DFT results

reaction Ir(EtCp)(chd)(g) + 29/2 O2(g) → Ir(s) + 13 CO2(g) + 11/2 H2(g) + 3 H2O(g), chd: 1,3-cyclohexadiene; rev-vdW-DF2 (remark: this method missed its lab check, putting depositions too far uphill); E_elec(products) − E_elec(reactants): -58.74 eV; ΔG_rxn (200 °C, each gas at 1 bar): -62.71 eV; ΔG_rxn (300 °C, each gas at 1 bar): -63.41 eV; ΔG_rxn (400 °C, each gas at 1 bar): -64.13 eV
MoCl5 adsorbed on the Mo(110) surface precovered with 10.7 × 10^14 NH/cm², 1.12 nm² cell; rev-vdW-DF2 (remark: the layer rearranges into a higher form than its reference, and a lower one may exist; an adsorbed state may be short-lived); nearest-neighbour distance from adsorbate Mo to surface Mo: 2.94 Å; shortest interfacial Cl–Mo bond, adsorbate Cl to surface Mo: 2.47 Å; largest Mo-Cl bond length inside the adsorbate: 2.57 Å
Nb(110) with 3.3 Cl/nm² on the terrace, etch step *NbCl3 + *Cl → NbCl4(g) (the Nb is an adatom, and takes Cl from the terrace), 1.23 nm² cell; RPBE//r2SCAN+rVV10 (remark: not checked against measurements; the open-shell product is less sure); ΔE to the separated products: 3.07 eV; desorption energy of the product molecule: 2.88 eV
a single W adatom on one layer of pseudomorphic Au on W(110); PBEsol (remark: the same calculation in r2SCAN+rVV10 missed its lab check on metal adatoms; the adatom is metastable, as it's lower once it enters or rearranges the surface; functionals disagree on its spin; the added element's arrangement is assumed); adatom binding energy relative to the free atom (negative = bound): -4.057 eV
Cu2TlTe2 in I4/mmm, r2SCAN structure; LAK; a-axis ρ₀λ figure of merit in the constant-mean-free-path approximation: 18.7 ×10⁻¹⁶ Ω m²; product of bulk resistivity and electron mean free path for current along c, with constant mean free path: 109 ×10⁻¹⁶ Ω m²; ρ·λ (constant-MFP model, with ρ taken as 3/Tr σ): 25.8 ×10⁻¹⁶ Ω m²
Si(111), with one H on each top Si atom, etch step (*Si)3SiH + HF(g) + H2O(g) → (*Si)3SiF + H2(g) + H2O(g) (HF replacing H, with H2O as the proton's relay), 1.15 nm² cell; HSE06-D3(BJ)//r2SCAN+rVV10 (remark: not checked against measurements); combined adsorption energy of the two reactant molecules before reaction (negative = exothermic): -0.63 eV; reaction energy ΔE = E(separated products) − E(separated reactants): -0.84 eV; reaction energy before product desorption, relative to the separated reactants: -1.12 eV; co-desorption energy of the two gaseous products: 0.28 eV
methyl-functionalized amorphous SiO2 (model of SiOCH) with 2.8 Si-CH3/nm² and 1.4 OH/nm², reaction O-H* + SiH3(nBu) → O-SiH2(nBu)* + H2 (SiH3(nBu) = butylsilane), 1.45 nm² cell; r2SCAN+rVV10 (remark: one patch of a glass that a learned potential made; the slab may have a lower form); q_B(reacting O, TS) from Bader charge analysis: -1.55 e; q_B(reacting Si, TS) from Bader charge analysis: 2.88 e
CH3CH* → CH3* + CH* on the Mo/N-terminated β-Mo2N(001) surface; r2SCAN+rVV10//rev-vdW-DF2 (remark: the same calculation in rev-vdW-DF2 missed its lab check); E_a from the adsorbed reactant: 0.66 eV
orthorhombic (Pca2_1) Hf0.5Zr0.5O2(001) ferroelectric capacitor with Mo(110) electrodes at zero bias, 8 cation planes thick, ordered alloy, bcc Mo strained to fit the film, abrupt single-domain model, polarization counted from cubic fluorite, with 1 O added for each outermost cation at its top interface, at the top electrode; TASK on r2SCAN+rVV10 geometries (remark: the same calculation in r2SCAN+rVV10 missed its lab check; includes any change in the interface's bonding); change in electron Schottky barrier height on polarization reversal (P away from minus toward the electrode): 0.48 eV
gas-phase dissociative electron attachment e⁻ + SnMe3(CH2tBu) → SnMe2(CH2tBu)⁻ + CH3; PBE0-D3(BJ)//ωB97X-D3(BJ) (remark: not checked against measurements); 0 K thermochemical threshold energy: 1.30 eV
dissociative attachment process e + IrOBr → Br⁻ + IrO in the gas phase; CCSD(T)//ωB97X-D3(BJ) (remark: not checked against measurements; some of this molecule's thresholds have a large triples correction; spin-contaminated; a ground state's spin is unsure); 0 K thermochemical threshold energy: 0.44 eV
TS2 for cleavage of the Si–N bond of SiF3–NHSiH3 (silicon nitride cluster model) by aqueous H2SO4, 3 further explicit waters, etchant at 1 mol/L, its parts already together, associative path; at this point: H transfer; B3LYP-D4/C-PCM; distance between the central Si and the leaving N: 1.772 Å; imag. freq. (abs. value): 817 cm⁻¹
gas-phase dissociative electron attachment e⁻ + BMe(OH)2 → BMe(OH) + OH⁻; B2GP-PLYP-D3(BJ)//ωB97X-D3(BJ) (remark: not checked against measurements); 0 K thermochemical threshold energy: 4.51 eV
the gas-phase dissociative ionization e⁻ + ZrF4(NHMe2) → ZrF4 + HNMe2⁺ + 2 e⁻; r2SCAN-D4//ωB97X-D3(BJ) (remark: not checked against measurements); 0 K thermochemical threshold energy: 9.05 eV
Cu in Fm-3m, substitutional Rh dopant; r2SCAN + defect scattering theory; residual resistivity per atomic percent in the dilute limit: 3.49 μΩ cm per at.%
fourth transition state in the aqueous cleavage of the Si-O bond of SiF3-OSi(OH)F2 (a cluster model of SiO2) by OH⁻, 3 further explicit waters, etchant at 1 mol/L, associative path; at this point: Si-O breaks and 3 H transfers; B3LYP-D4/C-PCM; distance between the central Si and the leaving O: 1.973 Å; imag. freq. (abs. value): 514 cm⁻¹
amorphous In-Ga-Zn-O (In:Ga:Zn = 4:2:3), O atom (of a hydroxyl; neighbours Ga at 1.97 Å (which has 4 O), Zn at 1.97 Å (4 O), In at 2.33 Å (6 O); H at 0.977 Å; 0.98 Å from the defect) at interstitial H (charge -1; as a hydroxyl; nearest metals Ga at 2.4 Å, Zn at 2.5 Å, Ga at 2.8 Å, Ga at 2.9 Å and In at 3.0 Å); r2SCAN (remark: not checked against measurements; a learned potential made the glass; it may ionize in a larger cell; metals trap two of the electrons, and in HSE06 such forms are almost never as stable as charge +1; includes a lasting rearrangement of the glass; without the cell's charged background, about 0.2 eV higher per unit of positive charge; with the core hole its sign may differ); initial-state O 1s core-level binding energy shift relative to the O average in the defect-free film: 0.49 eV; initial-state ΔBE(O 1s) vs. the same atom without the defect: 0.33 eV
dissociative ionization of gaseous AlCl2(AsH3) to AlCl2⁺ + AsH3 + 2e⁻ by electron impact; PBE0-D3(BJ)//ωB97X-D3(BJ) (remark: not checked against measurements); 0 K thermochemical threshold energy: 8.43 eV
surface reaction Al(CH3)BrCl* → Al(CH3)Br* + Cl* on the Al-terminated γ-TiAl(110) surface; optB88-vdW//rev-vdW-DF2 (remark: this method puts whole depositions too far uphill); surface reaction energy ΔE, each adsorbate in its own cell: 0.19 eV
HfSi(210) slab (bulk axes b < c < a) with a layer of H adatoms on its Si-terminated surface, 1.07 nm² cell; harmonic free energies on optB88-vdW//rev-vdW-DF2 (remark: not checked against measurements; rough, and ignores reactions); equilibrium adsorbate coverage at 200 °C, p(H2) = 10 Pa: 0.0 per nm²; equilibrium adsorbate coverage at 300 °C, p(H2) = 10 Pa: 0.0 per nm²; equilibrium adsorbate coverage at 400 °C, p(H2) = 10 Pa: 0.0 per nm²
SnS-structured monolayer GeS, at -2% strain along the armchair axis with the other axis held, relaxed from a polar start; r2SCAN+rVV10 (remark: not checked against measurements); normal component of the 2D stress tensor along armchair (tension-positive convention): -0.41 N/m; stress along the zig-zag direction (2D, positive for tension): -0.42 N/m
MoCl4(ads) → MoCl3(ads) + Cl(ads) on Si-terminated tetragonal MoSi2(112); r2SCAN+rVV10//rev-vdW-DF2 (remark: the same calculation in rev-vdW-DF2 missed its lab check; the barrier may be too low, as DFT didn't follow the whole path; it probably has a faster way to split); E_a from the adsorbed reactant: 0.02 eV; transition-state energy relative to the gas-phase reactant: -2.69 eV
single Co adatom on the Ru(0001) surface; r2SCAN+rVV10; adatom–Ru bond length (shortest) at the lowest-barrier diffusion transition state: 2.39 Å; height above the topmost atom of the clean surface at the saddle point of the lowest-barrier hop: 1.91 Å; Bader charge in the transition state (TS) of the easiest hop: 0.24 e; adatom spin moment magnitude (Hirshfeld) at the lowest-barrier hopping saddle point: 2.22 μ_B
metal-insulator-metal stack (amorphous HfO2, TiN(001) electrodes), Ti atom (bonded to 5 N at 1.97 to 2.13 Å; in the electrode's outer plane) in a stack; r2SCAN (remark: one small model of the interface; the stack has a lower, rebuilt form); Bader partial charge q of titanium (ground state): 1.76 e